Calculated properties

HSE06 on r2SCAN geometries run on a-InZnO (In:Zn = 1:3), Zn atom (bonded to 4 O; 2.86 Å from the defect) at interstitial H (charge +1; as a hydroxyl; nearest metals Zn at 2.3 Å, Zn at 2.4 Å, In at 2.7 Å, Zn at 2.9 Å and Zn at 3.2 Å) (remark: such values missed their lab check; a learned potential made the glass; includes a lasting rearrangement of the glass) finished: quadrupole coupling C_Q of ⁶⁷Zn = 11.5 MHz
RPBE on rescaled r2SCAN geometries run on VC (Fm-3m, No. 225), mode I cleavage on (110), cleaved between atomic layers 1.47 Å apart, each surface terminated by both V and C (remark: not checked against measurements) finished: peak traction (in rigid separation, estimated at r2SCAN's peak opening) = 47.7 GPa
DD-r2SCAN run on ordered Hf0.5Zr0.5O2 (Pc, No. 7), oxygen divacancy, on the O site with 2 Hf + 2 Zr neighbours at a mean 2.19 Å and the O site with 2 Hf + 2 Zr neighbours at a mean 2.19 Å, net spin 1 μB at charge -1 and 0 μB at charge -2, metastable configuration at charge -2 (remark: one charge is never the lowest (negative U); such barriers missed their lab check, and real ones can be far lower) finished: Marcus capture barrier (electron capture at charge -1) = 0.00 eV
PBEsol + non-self-consistent spin-orbit coupling on rescaled r2SCAN geometries run on Os (P6_3/mmc, No. 194), isolated 0.65 nm thick (0001) slab, thickness: 3 atomic layers, top-side adsorbate: ordered Cl at 7.7 atoms/nm², temperature: 300 K, transport direction: [1-100] (remark: not checked against measurements; the adsorbed atoms are so close that they probably repel and overlap) finished: ballistic conductance per width (Fermi level shifted by -0.2 eV) = 10.5 G₀/nm, ballistic conductance per width (Fermi level shifted by -0.1 eV) = 10.0 G₀/nm, ballistic conductance per width (Fermi level shifted by +0.1 eV) = 9.85 G₀/nm, ballistic conductance per width (Fermi level shifted by +0.2 eV) = 9.87 G₀/nm
PBEsol on rescaled r2SCAN geometries run on Ti (P6_3/mmc, No. 194), freestanding 0.59-nm-diameter nanowire oriented along the [10-10] direction, 8 atoms/cell, 300 K, I ∥ wire axis (remark: not checked against measurements; partly reconstructed from the ideal cut) finished: ballistic conductance = 1.69 G₀, ballistic conductance per cross-sectional area = 0.492 ×10¹⁵ S/m², ratio to the bulk's ballistic conductance per area = 0.781, ratio to the bulk's conductivity (at the same constant relaxation time) = 0.418, share of the ballistic conductance in the majority spin channel = 61 %
RPBE on r2SCAN+rVV10 geometries run on short-circuited RuAl(110)/Hf0.5Zr0.5O2(001)/RuAl(110) capacitor with a ferroelectric Pca2_1 film, 8 cation planes thick, ordered alloy, CsCl-type RuAl strained to fit the film, abrupt single-domain model, polarization counted from cubic fluorite, with 1/2 O removed and 1/2 N added for each outermost cation at its top interface (remark: not checked against measurements; such voltages were far off in lab checks, mostly with the wrong sign) finished: built-in voltage (top electron barrier minus bottom, at zero displacement field) = 0.01 V
ωB97X-D3(BJ) run on first-order saddle point on the gas-phase protolysis pathway from NbClF4 + HCl to NbCl2F3 + HF, via the spin-singlet route finished: Nb-F distance (breaking bond) = 2.08 Å, Nb-F Mayer bond order (breaking bond) = 0.49, H-Cl distance (breaking bond) = 1.53 Å, H-Cl Mayer bond order (breaking bond) = 0.52, Nb-Cl distance (forming bond) = 2.59 Å, Nb-Cl Mayer bond order (forming bond) = 0.57
r²SCAN run on a-InGaO (In:Ga = 2:1), In atom (bonded to 5 O; 3.78 Å from the defect) at an O vacancy (charge 0; the missing O was bonded to 2 In and 1 Ga; nearest metals In at 1.7 Å, In at 1.9 Å, Ga at 2.0 Å, In at 3.6 Å and In at 3.8 Å) (remark: such values missed their lab check, which had only other elements; a learned potential made the glass) finished: quadrupole coupling C_Q of ¹¹⁵In = 284 MHz, field-gradient asymmetry η = 0.39
HSE06 on r2SCAN geometries run on a-InGaZnO4 model prepared by cooling at 3 K/ps, O atom (bonded to 2 In, 1 Ga and 1 Zn at 1.97 to 2.12 Å), pristine, quenched model 6 (remark: such values missed their lab check; a learned potential made the glass) finished: quadrupole coupling C_Q of ¹⁷O = -1.97 MHz
ωB97X-D3(BJ) run on vapor-phase silylation Rh(acac)(1,5-cod) + SiHCl3 → Rh(SiCl3)(1,5-cod) + Hacac, Hacac: acetylacetone (enol), acac: acetylacetonate, cod: 1,5-cyclooctadiene (remark: an atom bridges the metal and another atom in the product) finished: Rh-Si distance (new bond in the first product) = 2.23 Å, Rh-Si Mayer bond order (new bond in the first product) = 0.92, Hirshfeld charge on the Rh in the first product = 0.15 e
r2SCAN ΔSCF on HSE06 geometries run on Si(001)–Si2N2O interface, Si atom (bonded to 4 N at 1.70 to 1.84 Å; 1.9 Å from the defect's centre; 3.6 Å into the amorphous Si2N2O from the other interface) at an N vacancy (charge +1; 4.6 Å into the amorphous Si2N2O from the interface) in a stack (remark: atoms' shifts narrowly missed their lab check; one small model of the interface; the frozen core made Si's shifts 12% too large in test molecules; includes this model's interface dipole) finished: core-level Si 2p binding-energy shift (relative to the mean line inside the Si without the defect) = 3.40 eV
r²SCAN run on non-crystalline Ga2O3, O atom (bonded to 3 Ga; 3.89 Å from the defect) at an O vacancy (charge +2; the missing O was bonded to 3 Ga; nearest metals Ga at 1.9 Å, Ga at 2.4 Å, Ga at 2.7 Å, Ga at 3.0 Å and Ga at 3.2 Å) (remark: such values missed their lab check; a learned potential made the glass) finished: quadrupole coupling C_Q of ¹⁷O = 6.10 MHz, field-gradient asymmetry η = 0.30
RPBE on r2SCAN+rVV10 geometries run on ferroelectric o-phase (Pca21) HfO2 (111) layer between two grounded Ru (0001) contacts, 6 cation planes thick, hcp Ru strained to fit the film, abrupt single-domain model, polarization counted from cubic fluorite, with 1/2 H added for each outermost cation at its top interface, polarized away from the top interface (remark: not checked against measurements) finished: shift of the top interface's electron barrier from the stoichiometric interface's = 0.14 eV
r²SCAN run on V2AlC (P6_3/mmc, No. 194), Au-on-vanadium substitution finished: magnetic moment of Au = 0 μB, relaxation volume = 7.2 Å³, shortest Au-C distance = 2.43 Å, shortest Au-Al distance = 2.48 Å, shortest Au-V distance = 2.93 Å
r2SCAN+rVV10 run on HfO2, tetragonal, S.G. P42/nmc, cation sites 6.25% Y and 6.25% V, fully relaxed Hf28Y2V2O64 supercell, one special quasi-random structure (remark: not checked against measurements; the tetragonal cell is distorted, and is tetragonal only on average) finished: calculated band gap (counting any defect levels) = 2.67 eV
r2SCAN+rVV10 run on α-cristobalite SiO2(101) with 4.9 single silanols per nm², band of the Mo-Cl stretch of Cl bonded to Mo (one mode per cell) at the reacting site after the step O-MoCl3(OH)* + H2O → O-MoCl2(OH)2* + HCl (earlier: MoCl5 binds at O-H and loses Cl as HCl, then H2O replaces the grafted group's Cl with OH, releasing HCl), 1.6 nm² cell (remark: not checked against measurements; the product may have lower forms) finished: infrared intensity (per cell, field normal to the surface) = 26 km/mol
LAK on r2SCAN geometries run on Cl-doped ZnTe (F-43m, 6.25% of Te sites substituted, 1.1×10²¹ cm⁻³), neutral dopants in a periodic supercell, lattice constants fixed at the undoped r2SCAN+rVV10 values, without SOC (remark: not checked against measurements) finished: energy of the conduction valley at L relative to the band edge (undoped host) = 0.256 eV, change on doping in the energy of the conduction valley at L relative to the band edge = 0.324 eV
optB88-vdW//rev-vdW-DF2 run on formation of IrH(CO)3* and CO* from IrH(CO)4* on iridium (111) precovered with NH at an areal density of 5.8 × 10¹⁴ cm⁻², surface cell area 1.03 nm² (remark: the same calculation in rev-vdW-DF2 missed its lab check on clean surfaces' barriers; the layer rearranges into a higher form than its reference, and a lower one may exist; an earlier saddle may be higher) finished: energy of the transition state relative to the gas-phase reactant = -2.54 eV
r²SCAN run on amorphous In-Ga-Zn oxide (In:Ga:Zn = 3:2:1), Ga atom (bonded to 4 O; to 5 O without the defect; 2.40 Å from the defect) at an O vacancy (charge +2; the missing O was bonded to 1 In and 2 Ga; nearest metals In at 2.2 Å, Ga at 2.4 Å, Ga at 3.2 Å, In at 3.7 Å and Ga at 3.8 Å) (remark: such values missed their lab check; a learned potential made the glass) finished: quadrupole coupling C_Q of ⁷¹Ga = 22.5 MHz, field-gradient asymmetry η = 0.69
r2SCAN on r2SCAN+rVV10 geometries run on a-SiOCN (11 at.% H, Si40O40N18C10H14 supercell), reaction Si-O + CH3OH → Si-OCH3 + H-O of one molecule with one Si-O bond, one site chosen for a low-lying TS, d(Si–O) = 1.63 Å, ∠Si–O–Si = 156°, 4 O on the attacked Si, 2 Si on the leaving O (remark: barely checked against measurements; the glass is a bond-switching model; probably about 0.2 eV too low, to judge by coupled cluster on molecules) finished: transition-state energy (relative to the free gas and the empty glass) = 0.53 eV, activation barrier (from the molecule's lowest state beside the bond) = 0.98 eV
rev-vdW-DF2//r2SCAN+rVV10 run on Cl-terminated Ge(001)-(2×1) except at the reaction site, reaction Si3H8(g) → Si2H5* + SiH3* (dissociative adsorption) at the two atoms of one dimer (bare Ge and bare Ge), 2.56 nm² surface cell (remark: not checked against measurements; one fragment hasn't reached its own site; other bonds change too) finished: reaction energy (from the separated reactants to the product) = -0.56 eV
PBEsol on HSE06 geometries run on 4H-SiC, defect pair of a Mg-on-Si substitution and a P-on-Si substitution, 4H polytype, charge +1, spin 1, on the quasi-cubic site of Si and the quasi-cubic site of Si, about C1 symmetry, nucleus: Mg with 4 C at 2.08 to 2.15 Å, part of the defect, 2.15 Å from the atom with the most spin (remark: the isotropic part lacks core polarization) finished: isotropic ²⁵Mg hyperfine coupling a = 2.34 MHz, axial ²⁵Mg hyperfine coupling b (A∥ = a + 2b) = 1.26 MHz
r²SCAN run on a-InZnO (In:Zn = 5:1), In atom (bonded to 5 O; 2.80 Å from the defect) at interstitial H (charge -1; as a hydroxyl; nearest metals In at 2.6 Å, In at 2.8 Å, In at 2.8 Å, In at 2.8 Å and In at 2.8 Å) (remark: such values missed their lab check, which had only other elements; a learned potential made the glass; it may ionize in a larger cell; metals trap two of the electrons, and in HSE06 such forms are almost never as stable as charge +1; includes a lasting rearrangement of the glass) finished: quadrupole coupling C_Q of ¹¹⁵In = -248 MHz, field-gradient asymmetry η = 0.83
G0W0@ωB97X-D3(BJ)//ωB97X-D3(BJ) run on gaseous ScOBr, name: bromooxoscandium (remark: not checked against measurements) finished: binding energy of occupied level 7 (counted from the highest, with levels of like energy grouped) = 25.8 eV, binding energy of occupied level 8 (counted from the highest, with levels of like energy grouped) = 39.2 eV
HSE06 on r2SCAN+rVV10 geometries run on wurtzite AlN with B on 8.33% of the cation sites and La on 8.33% of the cation sites, stress-free, one quasi-random Al40B4La4N48 cell, uniform polarization reversal through the layered hexagonal structure (remark: not checked against measurements) finished: switching barrier = 294.7 meV per formula unit
LAK on r2SCAN geometries run on AlSb (space group F-43m) doped with 5.4×10²⁰ cm⁻³ Be occupying 3.12% of the Al sublattice, neutral dopants in a periodic supercell, lattice constants fixed at the undoped r2SCAN+rVV10 values, without SOC (remark: the same calculation in HSE06 missed its lab check) finished: optical effective mass (undoped host with as many holes in rigid bands) = 0.421 m_e, unscreened plasma energy (undoped host with as many holes in rigid bands) = 1.32 eV
r2SCAN ΔSCF run on CdTe, Zr-on-Cd substitution, charge +2, atom: Cd with 4 Te at 2.81 to 2.98 Å, 4.7 Å from the defect (remark: such values missed their lab check, which had only other elements) finished: core-level Cd 3d binding-energy shift (relative to the perfect crystal) = 0.57 eV, initial-state part of the Cd 3d shift (relative to the perfect crystal) = 0.58 eV, final-state (screening) part of the Cd 3d shift (relative to the perfect crystal) = -0.01 eV
r²SCAN run on a-GaZnO (Ga:Zn = 1:2), Zn atom (bonded to 4 O at 1.91 to 2.15 Å), pristine, quenched model 5 (remark: such values missed their lab check; a learned potential made the glass; the sign means little, as η is near 1) finished: quadrupole coupling C_Q of ⁶⁷Zn = 24.4 MHz, field-gradient asymmetry η = 0.97
PBE0-D3(BJ) on r2SCAN+rVV10 geometries run on organosilicate glass (SiCOH) with CH2 as a quarter of its bridges (modelled as Si32C16O48H32), reaction Si-C + CH3OH → Si-OCH3 + H-C of one molecule with one Si-C bond, at one 1.86 Å bond picked for a low transition state, with the attacked Si bonded to 3 O and 1 C, and the leaving C to 2 H and 2 Si at angles of 108°, 111° and 114° to the bond (remark: the same calculation in r2SCAN+rVV10 missed its lab check on reaction energies; the glass is a bond-switching model) finished: reaction energy (from the free gas and the empty glass, negative if favourable) = -0.68 eV
HSE06-D3//r2SCAN+rVV10 run on HCOOH adsorbed on aminated monoclinic HfO2(001), with 3.8 bridging NH2 and 3.8 bridging OH per nm², coverage 0.95 per nm², reacted: split into CHO2 (on Hf) and H (on N), 1 O-H bond opened (remark: not checked against measurements; the surface is metastable, as it has a lower form; other products may be lower) finished: reactive adsorption energy from the gas (negative if exothermic) = -1.64 eV
GGA-PBEsol run on AlN (P63mc), ordered alloy with Te on 1 of 8 N sites, wurtzite structure, neutral Al8N7Te cell of symmetry P3m1, in tension along [0001], other stresses relaxed (remark: the structure may change to another form before the highest stress) finished: true tensile stress (at 10% tensile strain) = 21.8 GPa, true tensile stress (at 12.5% tensile strain) = 17.3 GPa, true tensile stress (at 15% tensile strain) = 20.7 GPa, true tensile stress (at 17.5% tensile strain) = 23.1 GPa, true tensile stress (at 20% tensile strain) = 23.7 GPa, true tensile stress (at 21.2% tensile strain) = 23.6 GPa
transition-state theory on r2SCAN+rVV10 run on fluorinated rutile SnO2(110), with 9.3 F per nm², ligand transfer F* + SiHCl(CH3)2 → Cl* + SiHF(CH3)2, which hands Cl to a top Sn atom (originally bonded to 5 O and 1 F), 1.29 nm² cell (remark: this method missed its lab check on barriers; a lower path may exist; sensitive to the slab's thickness) finished: log10 of the rate of crossing the barrier in s⁻¹ (from the gas at 1 Torr, per free site, 150 °C) = -7.6, log10 of the rate of crossing the barrier in s⁻¹ (from the gas at 1 Torr, per free site, 250 °C) = -6.1, log10 of the rate of crossing the barrier in s⁻¹ (from the gas at 1 Torr, per free site, 350 °C) = -5.0, log10 of the rate constant of crossing the barrier in s⁻¹ (from the adsorbed state, 150 °C) = -1.3, log10 of the rate constant of crossing the barrier in s⁻¹ (from the adsorbed state, 250 °C) = 1.2, log10 of the rate constant of crossing the barrier in s⁻¹ (from the adsorbed state, 350 °C) = 2.9